Simulation summary

tetragonal In₄Cu (#139), uniaxial strain ∥ [100]: -1.5% / GGA-PBE / lattice constant c 21.93 Å / D_calc 7.361 g/cm3 / avg. NN distance rNN 3.023 Å / minimum first-shell distance around Cu 2.870 Å / maximum distance from Cu to its first-shell neighbors 2.870 Å / average strain perpendicular to the loading direction 0.727 %
tetragonal TiZrCaSrO₆ (#82), uniaxial strain ∥ [100]: +2% / LDA / lattice constant c 7.956 Å / D_calc 4.979 g/cm3 / avg. NN distance rNN 2.057 Å / minimum first-shell distance around Ti 1.930 Å / maximum distance from Ti to its first-shell neighbors 1.955 Å / average strain perpendicular to the loading direction -0.496 %